DFT results

When AgGa2Al (P3m1) is calculated with r2SCAN meta-GGA, the colour CIELAB (L*) is 94, the colour CIELAB (a*) is 1, the colour CIELAB (b*) is 2 and the colour CIELAB (C*) is 2.

We ran r2SCAN meta-GGA on monoclinic TiNb6Mo2 (C2/m, No. 12) and found that its colour CIELAB (L*) is 81, its colour CIELAB (a*) is 1, its colour CIELAB (b*) is 1 and its colour CIELAB (C*) is 1.